Simulation summary

Zr4GeC2 in Cmcm, (0 0 1)-oriented surface | r²SCAN+rVV10 | surface energy: 2.21 J/m2
Sc4Ge3 in I-43d, (2 1 1)-oriented surface | r²SCAN | surface energy: 1.50 J/m2
MoRu2 in C2/m, (0 0 1)-oriented surface | r²SCAN | surface energy: 2.99 J/m2
SrRu2Ga2C in P4/mmm, (103) surface | r²SCAN | surface energy: 1.41 J/m2
Fe5Pd7 in P4/mmm, (1 1 1)-oriented surface | PBEsol | surface energy: 2.16 J/m2
Y5Pb3 in P63/mcm, (11-22) surface | r²SCAN | surface energy: 1.00 J/m2
Mg2GeO4 in Fd-3m, (211) surface | r²SCAN+rVV10 | surface energy: 2.12 J/m2
Y2MgCu2 in P4/mbm, (111) surface | r²SCAN | surface energy: 1.20 J/m2
Ni2TiSi in Fm-3m, (3 3 1)-oriented surface, nonmagnetic calculation | r²SCAN | surface energy: 2.00 J/m2
BaSrSb3 in Pnna, (3 1 0)-oriented surface | r²SCAN+rVV10 (remark: perhaps lowered by a distortion) | surface energy: 0.53 J/m2
CuO in P42/mmc, (201) surface | r²SCAN (remark: may be polar) | surface energy: 1.08 J/m2
Cr in Pm-3n, (110) surface, no spin | r²SCAN | surface energy: 3.88 J/m2; vs experiment: Cr (bcc, Im-3m): mean surface energy = 2.2 J/m²
Zr6O in P-31m, (20-21)-oriented surface | r²SCAN | surface energy: 1.94 J/m2
stannite Cu2HgSiTe4, (0 0 1)-oriented surface | r²SCAN+rVV10 (remark: may be polar) | surface energy: 0.92 J/m2
In2TeSe4 in I4/m, (1 2 1)-oriented surface | r²SCAN+rVV10 | surface energy: 0.43 J/m2
MnAl2Ge in Cmcm, (1 3 0)-oriented surface | r²SCAN | surface energy: 1.07 J/m2
CrSe7F48 in R-3, (01-12)-oriented surface, nonmagnetic calculation | r²SCAN+rVV10 | surface energy: 0.11 J/m2
Ag in Fm-3m, (001) surface | r²SCAN | surface energy: 1.01 J/m2; vs experiment: Ag (Fm-3m): mean surface energy = 1.14 J/m²
AgHgBr3 in P21/m, (2 0 -1)-oriented surface | r²SCAN+D4 | surface energy: 0.19 J/m2
Co5Ni7 in Cmmm, (0 1 0)-oriented surface | r²SCAN | surface energy: 2.61 J/m2
Fe6Ga2B in Fm-3m, (1 0 0)-oriented surface | r²SCAN | surface energy: 1.85 J/m2
Ag2GeTe2S in Cmc21, (1 0 0)-oriented surface | r²SCAN+rVV10 | surface energy: 0.22 J/m2
NbSn in P63/mmc, (10-12)-oriented surface | r²SCAN (remark: perhaps lowered by a distortion) | surface energy: 0.10 J/m2
Sm2GeB2O8 in Pbcn, (1 0 0)-oriented surface | r²SCAN | surface energy: 1.06 J/m2
A15 Cr3Si, (1 0 0)-oriented surface | r²SCAN | surface energy: 2.37 J/m2
A15 Ti3Ir, (2 2 1)-oriented surface | r²SCAN+rVV10 | surface energy: 2.50 J/m2
Bi4GeSe7 in P-3m1, (0001)-oriented surface | r²SCAN+rVV10 | surface energy: 0.15 J/m2
ZnIn2GeN4 in Pmn21, (1 0 0)-oriented surface | r²SCAN | surface energy: 1.60 J/m2
Ni4Al in P4/mmm, (1 0 1)-oriented surface | r²SCAN | surface energy: 2.62 J/m2
Ca2FeSbO6 in P21/c, (012) surface | r²SCAN+U | surface energy: 1.54 J/m2
filled β-Mn-type Mo3Ni2N, (1 1 0)-oriented surface, nonmagnetic calculation | r²SCAN | surface energy: 2.88 J/m2
Ca7Ir16NbO48 in C2/m, (0 1 1)-oriented surface | r²SCAN | surface energy: 0.98 J/m2